DFT results

formula & case & functional & remark & band position (harmonic approximation) [cm^-1] \\
\hline
low-cristobalite SiO2(101) (single-silanol coverage: 4.9 nm⁻²) & gain peak (mostly the Si-H stretch of SiH bonded to two N and O) in the infrared difference spectrum (after less before, reacting groups only, field normal to the surface, 20 cm-1 line width) of the step Hf-O-H* + SiH(NMe2)3 → Hf-O-SiH(NMe2)2* + HNMe2 (earlier: HfCl4 binds at O-H and loses Cl as HCl, then H2O replaces the grafted group's Cl with OH, releasing HCl (three times)), slab model with a cell area of 1.6 nm² & r2SCAN+rVV10 & such values missed their lab check in r2SCAN+rVV10; the product may have lower forms & 2223 \\